First-principles data

ScZrRu [Cmcm] was studied in r2SCAN, where its Re(ε) at 633 nm equals 1.3 and its imaginary relative permittivity (2nk) at 633 nm equals 25.